- h-BN (P63/mmc, #194), point defect N_B, at the measured lattice, charge -1, spin 1/2, about Cs symmetry, nucleus: B with 3 N at 1.44 to 1.46 Å, 4.45 Å from the atom with the most spin, mean of 2 alike: r²SCAN on HSE06 geometries (remark: a lower, rearranged state exists) nuclear quadrupole coupling constant of ¹¹B 3.67 MHz, spin density integrated over the atom's Voronoi cell 0.002 electrons
- diamond cubic Si, B_Si-Ni_i pair, charge 0, spin 1/2, about Cs symmetry, nucleus: B with 4 Si at 2.07 to 2.17 Å and 1 Ni at 2.10 Å, part of the defect, 2.1 Å from the atom with the most spin: HSE06 (remark: the sign means little, as η is near 1) nuclear quadrupole coupling constant of ¹¹B -0.57 MHz, electric field gradient asymmetry parameter 0.96
- 4H-SiC (P63mc), B on Si's site next to Mg on Si's site, 4H polytype, charge 0, spin 3/2, on the quasi-cubic site of Si and the quasi-cubic site of Si, about C1 symmetry, nucleus: B with 4 C at 1.67 to 1.77 Å, part of the defect, 1.67 Å from the atom with the most spin: r²SCAN on HSE06 geometries (remark: the ground state is unsure; the sign means little, as η is near 1) nuclear quadrupole coupling constant of ¹¹B 0.40 MHz
- w-AlN, B_Al-V_N pair, charge +2, spin 1/2, about Cs symmetry, nucleus: B with 3 N at 1.52 to 1.53 Å, part of the defect, 3.68 Å from the atom with the most spin: HSE06 nuclear quadrupole coupling constant of ¹¹B 3.68 MHz, electric field gradient asymmetry parameter 0.00, spin density integrated over the atom's Voronoi cell 0.039 electrons